With r²SCAN linear response, Monte Carlo, we obtain for CoNi2 (R-3m) (transition: Curie) a Curie temperature from linear-response exchange parameters of 1515 K. As measured, FeB (FeB type, Pnma) has a Curie temperature of 598 K (bulk magnetic measurements). Calculations on FeB (Cmcm) (transition: Curie) with r²SCAN linear response, Monte Carlo yield a Curie temperature from linear-response exchange parameters of 852 K. With r²SCAN linear response, Monte Carlo, we obtain for Fe4BAs2 (I4/mcm) (transition: Curie) a Curie temperature from linear-response exchange parameters of 1281 K.